## HfZr5N3 [Cmmm], neutral Zr vacancy (site 2 of 4), 36-atom cell
DFT (PBEsol) results
DOS near E_F (about ±0.4 eV): 0.578 states/eV per atom

## Nb5Te [C2/m]
r2SCAN+D3(BJ) results
DOS near E_F (about ±0.4 eV): 0.700 states/eV per atom

## HfZrMoZn [P4mm], Nb substituting for Zr, 1 in 8
r2SCAN+SOC results
DOS near E_F (about ±0.4 eV): 0.803 states/eV per atom

## HfZr5TiN7 [Cm], Cl substituting for N (site 2 of 7), 1 in 21
DFT (r2SCAN) results
DOS near E_F (about ±0.4 eV): 0.349 states/eV per atom

## PdAu6Sn [P-6m2]
DFT (PBEsol) results
DOS near E_F (about ±0.4 eV): 0.335 states/eV per atom

## GdCu5 [F-43m], manganese at the copper position (Mn_Cu) (6-fold site), 1 out of 20
EV93 results
DOS near E_F (about ±0.4 eV): 0.477 states/eV per atom
electron spin polarization in an energy window around E_F: -7.97 %
net spin magnetic moment per cell: 31.99 Bohr magnetons
largest single-site spin moment (m_max): 6.799 Bohr magnetons

## HfWC [P31m], neutral missing carbon atom (v_C) (site 2 of 2), calculated in a cell of 27 atoms
r2SCAN+SOC results
DOS near E_F (about ±0.4 eV): 0.487 states/eV per atom

## Mg4SbAsN [Cmcm]
DFT (PBEsol) results
DOS near E_F (about ±0.4 eV): 0.421 states/eV per atom
formation energy referenced to the I4/mmm phases of Mg4Sb2N and Mg4As2N: 17.12 meV per atom

## Sc8CN3S3 [R-3m], neutral antisite carbon on the nitrogen sublattice (C_N), calculated in a cell of 60 atoms
hybrid DFT (HSE06) results
DOS near E_F (about ±0.4 eV): 0.260 states/eV per atom

## Ti5In6 [C2/m]
DFT (PBEsol) results
DOS near E_F (about ±0.4 eV): 0.866 states/eV per atom

## Co2PtPdSi2 [P-4m2]
DFT (PBEsol) results
DOS near E_F (about ±0.4 eV): 0.647 states/eV per atom

## Ti3Zn3N [Fd-3m], cobalt at the zinc position (Co_Zn) (6-fold site), 1 out of 12
HSE12s results
DOS near E_F (about ±0.4 eV): 0.539 states/eV per atom

## MgCu4Bi [F-43m]
r2SCAN+rVV10 results
remark: doubtful
DOS near E_F (about ±0.4 eV): 0.325 states/eV per atom

## WMn4Al [F-43m]
HSEsol results
DOS near E_F (about ±0.4 eV): 0.443 states/eV per atom
electron spin polarization in an energy window around E_F: -8.26 %
largest single-site spin moment (m_max): 1.920 Bohr magnetons

## Sn5BiSb4 [Fmmm], arsenic at the tin position (As_Sn) (next to 1 Bi and 5 Sb), 1 out of 15
DFT (r2SCAN) results
DOS near E_F (about ±0.4 eV): 0.457 states/eV per atom

## YbNi4Cd [F-43m], iron at the nickel position (Fe_Ni), 1 out of 16
hybrid DFT (HSE06) results
remark: doubtful
DOS near E_F (about ±0.4 eV): 0.389 states/eV per atom
net spin magnetic moment per cell: 9.077 Bohr magnetons

## Ti2WRu [P4/mmm], Pd substituting for Ru, 25% Pd
LDA+SOC results
DOS near E_F (about ±0.4 eV): 0.756 states/eV per atom

## HfTaVC2 [R3m], neutral Ta-on-Hf antisite, 35-atom cell
DFT (r2SCAN) results
DOS near E_F (about ±0.4 eV): 0.348 states/eV per atom

## TiIrCuAl [F-43m], neutral missing copper atom (v_Cu), calculated in a cell of 32 atoms
HSE12s results
DOS near E_F (about ±0.4 eV): 0.580 states/eV per atom

## Sc3Zn7Ga2 [C2/m], Ge substituting for Ga, 1 in 6
HSE12s results
DOS near E_F (about ±0.4 eV): 0.479 states/eV per atom

## W4Mo3C7 [P-6m2], hafnium at the tungsten position (Hf_W) (site 2 of 2), dopant: Hf, 25%
DFT (LDA) results
DOS near E_F (about ±0.4 eV): 0.335 states/eV per atom

## RhCo6Pt [P4/mmm], copper at the platinum position (Cu_Pt), 1 out of 4
BEEF-vdW results
DOS near E_F (about ±0.4 eV): 1.188 states/eV per atom
electron spin polarization in an energy window around E_F: -56.01 %
net spin magnetic moment per cell: 45.18 Bohr magnetons
largest single-site spin moment (m_max): 1.742 Bohr magnetons

## ScNb2Si2 [P4/mbm], neutral missing silicon atom (v_Si), calculated in a cell of 30 atoms
HSE12+SOC results
DOS near E_F (about ±0.4 eV): 0.391 states/eV per atom

## trivanadium tetrasulfide [C2/m]
DFT (PBEsol) results
DOS near E_F (about ±0.4 eV): 0.604 states/eV per atom
electron spin polarization in an energy window around E_F: 10.47 %
largest single-site spin moment (m_max): 1.280 Bohr magnetons